DFT results

amorphous SiO2 surface bearing 4.1 OH groups per nm², trichloro(cyclopentadienyl)hafnium adsorbed on a full inhibitor layer of bis(dimethylamino)dimethylsilane (bound by SiMe2(NMe2)2 + H* → SiC4H12N* + C2H7N; 2.1 per nm²), less one molecule per cell,, 1.45 nm² cell by transition-state theory on ωB97M-V//r2SCAN+rVV10 (remark: not checked against measurements; one patch of a glass that a learned potential made; the reference layer relaxed to a lower form; the slab has a lower form; with estimated vibrations) -> Arrhenius activation energy of molecular desorption (250 °C) 0.69 eV, log10 of the rate constant of molecular desorption in s⁻¹ (150 °C) 9.5, log10 of the rate constant of molecular desorption in s⁻¹ (250 °C) 11.1, log10 of the rate constant of molecular desorption in s⁻¹ (350 °C) 12.1